DFT results

formula, system, theory, result
antipolar orthorhombic (Pbca) HfO2, "clamped to the polar phase's (101) plane at -3% biaxial strain, in its own lowest orientation", r2SCAN+rVV10, effective coordination number of hafnium 6.8; average bond length of Hf 2.113 Å; effective coordination number of oxygen 3.4; average bond length of O 2.111 Å
monoclinic (P21/c) Hf0.5Zr0.5O2 with uncompensated vacancies on 3.12% of the O sites, "clamped to the polar phase's (111) plane at +2% biaxial strain, in its own lowest orientation, one quasi-random Hf16Zr16O62 cell", r2SCAN+rVV10, effective coordination number of hafnium 6.7; average bond length of Hf 2.127 Å; effective coordination number of zirconium 6.3; average bond length of Zr 2.136 Å; effective coordination number of oxygen 3.4; average bond length of O 2.128 Å
"Hf0.5Zr0.5O2, tetragonal, S.G. P42/nmc", "clamped to the polar phase's (011) plane at -1% biaxial strain, in its own lowest orientation, one quasi-random Hf16Zr16O64 cell", r2SCAN+rVV10, effective coordination number of hafnium 6.6; average bond length of Hf 2.138 Å; effective coordination number of zirconium 6.7; average bond length of Zr 2.151 Å; effective coordination number of oxygen 3.3; average bond length of O 2.144 Å